First-principles data

Compound & Space group & Theory & Formation energy [eV atom⁻¹] \\
\hline
Ta8Ir8Sr15KO48 & P1 & r2SCAN & -2.64 \\